SevenNet-0 (machine-learned potential) predicts that monoclinic Ge1 Ni4 Si5 Sn2 Sr4 (No. 8) has a formation energy of -0.5 eV/atom.

PBEsol gives monoclinic Mn2 O7 Ta2 (No. 12) (remark: not the ground state; without LO-TO splitting) a highest zone-center phonon of 904 cm-1.